Simulation summary

Cd2SnSiAs4 (space group I-4, no. 82), (103) face
functional: r²SCAN+rVV10
γ_surf: 0.81 J/m^2

CuInSnSe4 (space group I-4, no. 82)
functional: HSE06 hybrid DFT
calculated E_gap: 1.31 eV
experiment: CuInSnSe4 (tetragonal): band gap 0.71 eV

CaFe2Si2 (space group I4/mmm, no. 139)
functional: r2SCAN meta-GGA
ΔEf: -0.35 eV per atom

Ba3Zr2O7 (space group I4/mmm, no. 139)
functional: G0W0 with spin-orbit coupling
calculated E_gap: 5.21 eV

SrY8Co4 (space group I4/m, no. 87)
functional: r²SCAN, for the best-conducting or the mean polarisation
remark: above a zero of ε1 at 0.42 eV that is too damped to count
lowest plasmon energy (best-conducting or mean polarization): 11.16 eV

Sc2AsS (space group I4_1/amd, no. 141), spin-orbit: if heavy
functional: r2SCAN meta-GGA
line resistivity at 8 nm linewidth and 300 K (square cross-section, r2SCAN with any spin-orbit coupling correction): 30.2 micro-ohm cm

VRh2 (space group Pnma, no. 62)
functional: r2SCAN meta-GGA
elastic shear modulus: 75 GPa
tensile modulus: 205 GPa

Ag2HgSnTe2S2 (space group C2, no. 5)
functional: HSE06 hybrid DFT
calculated Eg (direct): 0.83 eV

Cs2SbBr5 (space group I4mm, no. 107)
functional: r²SCANh
ΔEf: -1.44 eV per atom
experiment: Cs2SbBr5 (phase not stated): formation enthalpy -264.5 kcal/mol, or -1.434 eV/atom (298 K)

Ag2HgSnTe3S (space group Cm, no. 8)
functional: Boltzmann equation in r²SCAN+rVV10
relative coherence contribution to the lattice thermal conductivity at room temperature (BTE, r2SCAN): 23.94 %
lattice thermal conductivity anisotropy ratio κ_max/κ_min at room temperature (BTE, r2SCAN): 1.14
lattice thermal conductivity along the least conductive direction at room temperature (BTE, r2SCAN): 0.36 W/m-K
mean relative phonon linewidth at room temperature (BTE, r2SCAN): 7.67 %
average κL at room temperature (BTE, r2SCAN): 0.39 W/m-K

Na3Ag3W2O6F6 (space group R-3, no. 148)
functional: r2SCAN meta-GGA
ΔEf: -2.21 eV per atom

Hf2(PO4)2(SO4) (space group Pc, no. 7)
functional: G0W0@r²SCAN
calculated Eg^dir (G0W0, no excitonic effects): 8.56 eV

MgIn2Te4 (space group I-4, no. 82)
functional: a thermal average over PBEsol's bands (fitted to HSE06's, with spin-orbit coupling)
conductivity effective mass of holes from the HSE06 band structure: 0.676 m₀

Sc2Fe3Al (space group R-3m, no. 166)
functional: r2SCAN meta-GGA
atomic volume: 15.3 Å³/atom

Cu2CdGeTe2Se2 (space group Fmm2, no. 42)
functional: HSE06 hybrid DFT
calculated E_gap: 0.60 eV

CaZn2O3 (space group Cmc2_1, no. 36)
functional: HSE06 hybrid DFT
calculated Eg (direct): 3.47 eV

DyHfB4 (space group P6/mmm, no. 191), (11-24) face
functional: r2SCAN meta-GGA
work function: 3.44 eV

La3RuIn (space group Cmcm, no. 63)
functional: r2SCAN meta-GGA
magnetic moment: 0.00 μ_B/atom

Ir2HfSi (space group Pnma, no. 62)
functional: r2SCAN meta-GGA
calculated E_gap: 0.00 eV

Ge2Te3 (space group P-1), temperature: 300, grain: 20
functional: Boltzmann equation in the hybrid HSE06+D3
remark: relaxed again to an a axis 10% shorter than its try's
direction-averaged lattice thermal conductivity κ_lat at room temperature from the HSE06 phonon BTE: 1.11 W/m-K
lowest directional lattice thermal conductivity at room temperature from the Boltzmann transport equation with HSE06: 0.74 W/m-K
HSE06 Boltzmann-transport lattice thermal conductivity anisotropy (highest/lowest direction) at room temperature: 2.20
average phonon linewidth as a percentage of frequency at room temperature from a BTE calculation at the HSE06 level: 1.70 %
off-diagonal share of the lattice thermal conductivity at room temperature in an HSE06 BTE calculation: 7.26 %
HSE06 mean lattice thermal conductivity κ_lat at room temperature including boundary scattering in 20 nm grains: 0.659 W/m-K

HfTi2Sn (space group Cmcm), (110) surface
functional: r2SCAN meta-GGA
ionization energy: 3.92 eV

Sr2SiO3Cl2 (space group I4/m)
functional: r2SCAN meta-GGA
magnetic moment: 0.00 μ_B/atom

Ni3Te2 (space group P21/m)
functional: r²SCAN+rVV10, from the optical spectrum
free-carrier plasma frequency ωp: 3.19 eV

CaRuO4 (space group P-1, no. 2)
functional: r2SCAN meta-GGA
crystallographic density Dx: 4.45 g/cm³
energy relative to the most stable decomposition products: 14 meV atom⁻¹
cohesion energy: 5.10 eV per atom

Dy12Ge5S28 (space group P1)
functional: HSE06 hybrid DFT
remark: 4f moments left out
magnetic moment: 0.00 μ_B/atom

BiTaO4 (space group Pbcn, no. 60), (010) face
functional: r²SCAN+rVV10
γ_surf: 0.69 J/m^2

Nd2Pt2O7 (space group Fd-3m)
functional: HSE06 hybrid DFT
remark: 4f levels left out
calculated Eg (direct): 3.16 eV

Hf5ZnSb3 (space group P6_3/mcm, no. 193), (10-10) face
functional: r²SCAN+rVV10
γ_surf: 1.45 J/m^2

Y3ScO6 (space group Ia-3, no. 206)
functional: r²SCAN+rVV10
calculated E_gap: 4.28 eV

A15 V3Co, gap: HSE06
functional: r²SCAN+rVV10, with independent particles
layer thickness d (OD = 3, λ = 193 nm): 43 nm
index of refraction of the film at 193 nm: 0.89
film extinction coefficient at 193 nm: 2.61

LiCo8O16 (space group P-1, no. 2)
functional: r²SCAN+U+rVV10
Γ_4ph/Γ_total of heat-carrying phonons at room temperature (r2SCAN+U, BTE): 5.3 %
phonon mean free path at 50% cumulative lattice thermal conductivity at room temperature (BTE, r2SCAN+U): 63.4 nm
increase in lattice thermal conductivity on full isotopic purification at room temperature (dispersion-corrected r2SCAN+U): 0.33 %

KGe3As3 (space group Pnma, no. 62)
functional: r2SCAN meta-GGA
ΔEf: -0.26 eV per atom